| crystal | case | theory | remark | result |
|---|---|---|---|---|
| C vacancy near the interface of SiO2 on 4H-SiC(11-20) | in 4H-SiC, 3.8 Å from interface 2, site coordinated by 4 Si | HSE06 | one site in one model; the carrier is trapped on other atoms nearby | M_tot (spin) for charge state -2 0.00 Bohr magnetons; shortest Si-Si distance across the vacancy in charge state -2 2.57 Å |
| oxygen-vacancy–sulfur complex near the amorphous SiO2/amorphous InGaZnO4 interface (model no. 2) | 1.2 angstroms inside the InGaZnO4 (amorphous) from interface 1 | HSE06 | one site in one model; its depth differs with its charge | M_tot (spin) for charge state +2 0.00 Bohr magnetons; S–O bond length, the shortest bond of the S atom, in charge state +2 1.65 Å; IAO partial charge on S (charge state +2) -0.03 e |
| Si monovacancy near the SiO2/Si(001) interface (model 3) | 0.6 Å into the Si from interface 2, at a site bonded to 2 O + 2 Si | HSE06 | one site in one model | M_tot (spin) for charge state +1 1 Bohr magnetons; min. O-Si distance across vacancy (charge state +1) 1.63 Å; largest Hirshfeld-projected spin on any one atom, an Si atom, charge state +1 0.55 Bohr magnetons |